DFT results

According to Stillinger-Weber (force field), Hg$_{5}$SSe$_{4}$ (No. 119) has a single-crystal elastic constant C44 of 23.86 GPa, a ν (Hill average) of 0.339, a longitudinal sound speed in the polycrystalline material of 3.148 km s⁻¹, a S-wave velocity of the polycrystalline material of 1.555 km s⁻¹ and a θ$_{D}$ from the mean sound velocity of 172.2 K. According to LDA, Ba$_{2}$ScGaO$_{4}$F$_{2}$ (No. 139) (+1% biaxial strain in the (110) plane, other dimensions held) has an electron band mass of 0.48 m0. According to PBE+D3(BJ), AgGaSSe (No. 6) (-2.25% biaxial strain in the (010) plane, other dimensions held) has an average of the two in-plane principal stresses (tension taken as positive) of -4.457 GPa. According to PBEsol, PbAl$_{2}$ZrO$_{6}$ (No. 44) (-4.5% biaxial strain in the (010) plane) has a volume per atom of 10.1 Å³/atom. According to LDA, Mg$_{2}$YCP (No. 99) (remark: doubtful: it includes the strain energy of another functional's geometry) has a heat of formation of -0.48 eV atom⁻¹. At the PBEsol level, MgTiO$_{3}$ (No. 15) shows a calculated density of 3.493 g/cm³, an average nearest-neighbor distance ⟨d$_{NN}$⟩ of 1.853 angstrom, a lattice constant a of 9.674 angstrom, a unit cell dimension b of 9.022 angstrom, a c-axis length of 5.339 angstrom and a conventional unit-cell parameter β of 101.2 °. When MgTiO3 (hexagonal, R-3) is measured, the density is 3.91 g/cm³. According to PET-OMat-S (machine-learned potential), BaPd2PAs (P4mm) has a lowest optical phonon frequency at Γ (imaginary shown as negative) of 81.16 cm-1. According to PBE+D3(BJ), ZnPbF$_{6}$ (No. 123) has a heat of formation of -1.85 eV atom⁻¹. At the PET-OMat-S+D3(BJ) (machine-learned potential) level, InGaSb$_{2}$ (No. 156) shows a lowest optical phonon frequency at Γ (imaginary shown as negative) of 26.42 cm-1. According to optB88-vdW, PtNiTe$_{2}$ (No. 160) (+2.25% biaxial strain in the (0001) plane, other dimensions held) has a theoretical E$_{gap}$ of 0.00 eV. According to PBE, ZrTiSi$_{2}$ (No. 47) (at 6 GPa) has a maximum first-shell Si–neighbour separation r$_{max}$ of 2.891 angstrom and a dilatation ΔV/V of -4.776 %. According to HSE06, a 2D sheet of GeSb$_{2}$SeTe$_{3}$ (remark: doubtful: the k-points may have missed a band edge, or a crossing of bands) has a valence band maximum below the vacuum level of 5.13 eV. At the PBEsol level, Al8BC5 (R-3m) (-0.8% uniaxial strain along [0001]) shows a strain energy of 0.660 meV atom⁻¹ and a tension-positive uniaxial stress of -2.152 GPa. At the PBE level, alpha-Zr (remark: doubtful) shows an average nearest-neighbor distance ⟨d$_{NN}$⟩ of 3.193 angstrom and a ⟨d⟩ from the Zr site to its 12 NNs of 3.211 angstrom. At the SevenNet-l3i5 (machine-learned potential) level, TlSrWNbO6 (F-43m) shows a lowest optical phonon frequency at Γ (imaginary shown as negative) of -73.08 cm-1. At the PBEsol level, SrAl$_{2}$PbO$_{6}$ (No. 155) shows a calculated density of 6.935 g/cm³, an average nearest-neighbor distance ⟨d$_{NN}$⟩ of 1.982 angstrom, a lattice constant a of 5.316 angstrom, a c-axis length of 13.05 angstrom and a ⟨d⟩ from the Pb site to its 3 NNs of 2.176 angstrom.